Calculated properties

Compound, Symmetry, System, Functional, Remark, Result
parallel bilayer of WSi2N4 sliding from AbBcBbA BcCaCcB to AbBcBbA CaAbAaC stacking, -, "under +2% biaxial strain, stacking listed bottom to top, anions in uppercase", LDA, not checked against measurements, "EDW (shear wall, FK model) 1.584 eV/nm; formation energy of a tensile domain wall within the FK model 2.601 eV/nm; tensile domain wall width (Frenkel-Kontorova model) 11.80 nm"
perovskite SrHfO3 with 1 In for Hf and 1 interstitial H in 8 formula units, -, "lowest arrangement found, stress-free, space group P1, pseudocubic axes a ≤ b ≤ c", PBEsol, the same calculation in PBEsol on the r2SCAN+rVV10 structure missed its lab check, aa component of the electronic dielectric tensor 4.39; high-frequency dielectric constant along b 4.38; high-frequency relative permittivity parallel to the c axis 4.33
"gas-phase silylation Pt(CH3)2(1,5-C8H12) + SiHCl3 → Pt(SiCl3)(CH3)(1,5-C8H12) + CH4", -, "cod: 1,5-cyclooctadiene", PW6B95-D3(BJ)//ωB97X-D3(BJ), not checked against measurements, ΔH_rxn at 298 K -141.2 kJ/mol
anatase (titanium dioxide), -, "nickel dopant on a titanium site (Ni_Ti), charge -1, spin 1/2, about D2d symmetry, nucleus: Ni with 6 O at 1.85 to 1.99 Å, part of the defect and with the most spin", HSE06, -, Voronoi spin population of the atom 0.928 electrons; l = 0 projected spin population in the atom's PAW sphere 0.002 electrons; site-projected net spin of p character (PAW sphere) 0.002 electrons; integrated d spin density inside the atomic PAW sphere 0.916 electrons
exchange reaction Sn(C2H5)(CH3)3(g) + Zn(C2H5)2(g) → Sn(C2H5)2(CH3)2(g) + Zn(C2H5)(CH3)(g), -, -, PW6B95-D3(BJ)//ωB97X-D3(BJ), not checked against measurements, ΔH_rxn at 298 K -8.5 kJ/mol
clean InSb(110) surface, -, "neutral N atom on Sb's site, 1.80 nm² surface cell", r²SCAN+rVV10, -, Bader partial charge on nitrogen in the outermost atomic layer -1.43 e; net Bader charge on the N atom in the second atomic layer -1.44 e; net Bader charge on the N atom in the third atomic layer -1.42 e; net Bader charge of the nitrogen atom in the fourth atomic layer -1.42 e; Bader charge of N in the fifth subsurface layer -1.42 e
silyl-transfer reaction InF3 + Si2Cl6 → In(SiCl3)F2 + SiCl3F in the gas phase, -, -, r²SCAN-D4//ωB97X-D3(BJ), not checked against measurements, enthalpy of the singlet transition state relative to the separated reactants at 298 K 11.3 kJ/mol
"amorphous mixed oxide of indium, gallium and zinc in the atomic proportions 10:1:1", -, "O atom (bonded to 3 In; 3.05 Å from the defect) at an O vacancy holding one H (charge -1; as H on metal; the missing O was bonded to 3 In and 1 Ga; nearest metals In at 1.8 Å, Ga at 1.9 Å, In at 2.4 Å, In at 2.8 Å and In at 3.4 Å)", r2SCAN, "such values missed their lab check; a learned potential made the glass; it may ionize in a larger cell; metals trap two of the electrons, and in HSE06 such forms are almost never as stable as charge +1", nuclear quadrupole coupling constant C_Q of ¹⁷O 4.37 MHz; quadrupolar asymmetry parameter ηQ 0.67
surface reaction NH2NH_ads → NH2N_ads + H_ads on single-crystal Rh(100), -, -, r²SCAN+rVV10//rev-vdW-DF2, the same calculation in rev-vdW-DF2 missed its lab check, forward activation barrier from the adsorbed reactant 1.15 eV
"Si(111), with one H on each top Si atom, then modified (added H: 1.7 per nm²)", -, "recoil ejection of H from the surface, kick along the outward normal to the H atom, which has 1 H-Si bond to the surface and is outermost, 1.15 nm² cell at 0 K, one trajectory after a recoil of 3.591 eV", r²SCAN molecular dynamics, -, restoring force F acting on the recoiling H atom at 2.18 fs 2.90 eV/Å; restoring force F acting on the recoiling H atom at 5.09 fs 2.30 eV/Å; restoring force F acting on the recoiling H atom at 9.58 fs 0.71 eV/Å; restoring force F acting on the recoiling H atom at 14.97 fs 0.33 eV/Å
niobium atom replacing indium in a free-standing InSe monolayer, -, -, rev-vdW-DF2, "a lower bound, as the guest's own compounds aren't counted; not checked against measurements", "E^f(q = 0) at the In-rich limit, Nb chemical potential set by bulk bcc Nb 1.82 eV; E^f(q = 0) at the Se-rich limit, Nb chemical potential set by bulk bcc Nb 0.93 eV"
"amorphous mixed oxide of indium, gallium and zinc in the atomic proportions 3:2:1", -, "Ga atom (bonded to 4 O; 3.14 Å from the defect) at an O vacancy holding two H (charge 0; as two H on metals; the missing O was bonded to 2 In and 1 Ga; nearest metals Ga at 2.0 Å, In at 2.0 Å, In at 2.2 Å, Ga at 3.2 Å and Ga at 3.4 Å)", r2SCAN, such values missed their lab check; a learned potential made the glass, ⁷¹Ga quadrupole coupling C_Q (eQV_zz/h) -21.3 MHz; quadrupolar asymmetry parameter ηQ 0.30
"Si2Cl6 adsorbed on the CO-precovered (3.4 nm⁻²), Co/Si-terminated CoSi(100) surface", -, surface cell area 1.17 nm², r²SCAN+rVV10//rev-vdW-DF2, the same calculation in rev-vdW-DF2 missed its lab check on clean surfaces; an adsorbed state may be short-lived; the slab's lower magnetic state isn't used, shift in adsorption energy vs. the clean surface (positive if weaker) 0.69 eV
the reaction CH3C(O)CC(CH3)O* → CH3CCC(CH3)O* + O* on Co/Si-terminated CoSi2(110), -, -, r²SCAN+rVV10//rev-vdW-DF2, the same calculation in rev-vdW-DF2 missed its lab check; the surface itself rearranges, forward activation barrier from the adsorbed reactant 0.54 eV
interstitial O near the interface of orthorhombic Hf0.5Zr0.5O2(100) on amorphous Al2O3, -, "4.7 Å into the orthorhombic Hf0.5Zr0.5O2 from interface 2, bonded to 1 Hf + 2 Zr at charge 0, bonded to 2 Hf + 2 Zr at charge -2", HSE06, one site in one model; the defect moves or rebonds away from this site; its depth differs with its charge; this method missed its lab check, U_eff (q = -1) -1.06 eV
iridium monosilicide, No. 62, "interstitial iodine atom (I_i), other low-energy position, I in place of a host Si pushed off-site, I neighbors Ir ×6 and Si ×2, I offset 0.12 Å from the nearest regular Si lattice site", r2SCAN, "not checked against measurements; the lowest interstitial has a host atom off its site, which may take a high barrier to reach; the small cell strains the interstitial, raising its energy", "energy relative to the most stable r2SCAN site (I with 6 Ir and 3 Si neighbors, host Si displaced off the lattice sites) excluding zero-point energy 0.07 eV"
decomposition of surface-bound HCOOH to surface-bound COOH and H on Ir(211) with 12.8 coadsorbed F atoms per nm², -, surface cell area 1.09 nm², r²SCAN+rVV10//rev-vdW-DF2, "the same calculation in rev-vdW-DF2 missed its lab check on clean surfaces' barriers; the layer rearranges into a higher form than its reference, and a lower one may exist; the clean surface's value is doubtful", "change in transition-state energy from the clean surface, with both energies relative to the gas 1.09 eV"
clean (110) face of SnO2 in the tetragonal rutile structure, -, "etch step *Sn + *OH + HBr(g) → *Sn-Br + H2O(g) (HBr turning OH into H2O; once the site has reacted with 1 HBr), 1.29 nm² surface cell", r²SCAN+rVV10, not checked against measurements; a better way to the gas may need less; no saddle was found; sensitive to the slab's thickness, "overall energy barrier (largest increase from any state to a subsequent one, including desorption) 2.22 eV"
platinum, No. 225, Y_Pt at the (111) CTB, r2SCAN, not checked against measurements, segregation energy at the site closest to the fault plane (negative = bound) -0.093 eV; segregation energy at the lowest-energy site near the fault (negative = bound) -0.181 eV
Mo2N, I41/amd, Ga migration by the interstitial mechanism, r2SCAN, -, gallium Bader net charge in the minimum-energy state -0.40 e; μ(Ga) in the lowest-energy state 0 μB; relaxation volume Ω_rel of the lowest-energy state 17.0 Å3; d_min(Ga-Mo) in the lowest-energy configuration 2.33 angstrom; d_min(Ga-N) in the lowest-energy configuration 2.87 angstrom
"initially bare MgO(100), then modified (O replaced by 2 F: 5.7 per nm²)", -, "recoil ejection of Mg from the surface, kick along the outward normal to the Mg atom, which has 3 Mg-O and 2 Mg-F bonds to the surface and lies 2.27 Å below the highest atom, 1.41 nm² cell at 0 K", PBEsol on r²SCAN geometries, not checked against measurements, energy required to fully detach neutral Mg without re-optimisation of any atomic positions 10.99 eV
orthorhombic germanium selenide, -, interstitial argon atom (Ar_i), DD-RSH-CAM, this charge state isn't settled, Ar–Ge nearest-neighbour bond length for charge +1 2.80 angstrom
"borosilicate glass (Si30B8O72 model, Si:B = 15:4)", -, one triplet O2 molecule, r²SCAN on r²SCAN+rVV10 geometries, not checked against measurements; the glass is a bond-switching model; the search can miss sites where the gas takes an electron or reacts, "solution energy E_sol at the lowest-energy site (gas-phase reference, negative = bound, median over 5 simulation cells) -0.11 eV"
Ge dangling bond back-bonded to three Ge atoms near the Al2O3/Ge(001) interface, -, "0.7 Å into the Ge from interface 1, the upper (001) face of Ge against Al2O3, total charge 0, reaction: Ge-H + H2O → Ge-OH + H2", HISS, one path at one site in one model; an end point may not be fully relaxed; the path dips below its start; not checked against measurements, total-energy change from initial to final state 0.23 eV